DFT results

AgGaTe2 (I-42d), +1.2% shear strain between [100] and [001] by r²SCAN -> wavenumber of the lowest-lying optical phonon at the Brillouin zone centre (negative if imaginary) 30.31 cm⁻¹